Simulation summary

- NH₂NH on the methylcyclopentadienyl-modified Ru(0001) slab (initial MeCp surface density 1.9 per nm²), surface cell area 1.59 nm²: optB88-vdW//rev-vdW-DF2 (remark: the same calculation in rev-vdW-DF2 missed its lab check on clean surfaces; the clean surface's cell may differ in width) change in adsorption energy from the clean surface (positive if weaker) 0.39 eV